DFT results

Ta on Ni's site in amorphous Ni55W45, mean over sites
functional: RPBE on r²SCAN geometries
remark: not checked against measurements; a learned potential made the glass; only 1 site gave a value; sites were chosen for an easy hop of the host's atom
Em into a neighbouring V_Ni: 0.11 eV